{"formula": "underdense amorphous InGaZnO4 of density 5.53 g/cm³", "case": "In atom (bonded to 4 O and 1 H; to 5 O without the defect; 2.45 Å from the defect) at an O vacancy holding two H (charge 0; as two H on metals; the missing O was bonded to 4 In; nearest metals In at 2.1 Å, In at 2.3 Å, In at 2.3 Å, In at 2.5 Å and Zn at 3.5 Å)", "xc": "HSE06 on r²SCAN geometries", "remark": "such values missed their lab check, which had only other elements; a learned potential made the glass; the structure isn't a minimum in HSE06; the sign means little, as η is near 1", "quadrupole coupling C_Q of ¹¹⁵In [MHz]": -225}